DFT results

- 3C-SiC (F-43m), Na on C's site, charge +2, 1 unpaired electron, Na relaxed off the site: DFT (PBEsol) (remark: its small supercell probably lowers the symmetry; from a small supercell, whose images affect the defect strongly; rough, as an atom is too loosely held to be harmonic) on-site force constant of Na along the softest direction 1.6 eV/Å², middle eigenvalue of the on-site force-constant matrix of Na 6.1 eV/Å², on-site spring constant k_max of sodium in the direction of greatest stiffness 14.4 eV/Å²